Computed values

r2SCAN+rVV10 gives Rb2S (Pnma) (at 300 K) a frequency below which heat is carried (50%) of 32 cm-1 and a frequency below which heat is carried (90%) of 95 cm-1.
HSE06 with spin–orbit coupling gives Hf₂TlC MAX phase a undoped conductivity over relaxation time (a, 300 K) of 500 ×10¹⁸ per Ω m s, a undoped conductivity over relaxation time (a, 600 K) of 510 ×10¹⁸ per Ω m s, a undoped conductivity over relaxation time (a, 900 K) of 510 ×10¹⁸ per Ω m s, a undoped conductivity over relaxation time (c, 300 K) of 76 ×10¹⁸ per Ω m s, a undoped conductivity over relaxation time (c, 600 K) of 77 ×10¹⁸ per Ω m s and a undoped conductivity over relaxation time (c, 900 K) of 79 ×10¹⁸ per Ω m s.
r2SCAN+rVV10 gives Cu3TaTe4 (P-43m) (at 600 K) a cubic forces at classical thermal displacements percent of harmonic of 26, a four phonon percent of heat carrying phonons scattering of 15 and a tunnelling percent of conductivity of 3.
r²SCAN gives Ca2BN2H (Pnma) (remark: without LO-TO splitting) a highest zone-center phonon frequency of 1818 cm-1.